First-principles data

Si(100)-(2×1) with F-saturated dimers (1 F on each dimer Si), recoil ejection of F from the surface, kick along the outward normal to the F atom, which has 1 F-Si bond to the surface and is outermost, 1.18 nm² cell at 0 K / PBEsol on r²SCAN geometries (remark: the same calculation in r2SCAN missed its lab check on differences between elements' cohesive energies) / energy to remove a neutral F atom to infinity without relaxation: 6.09 eV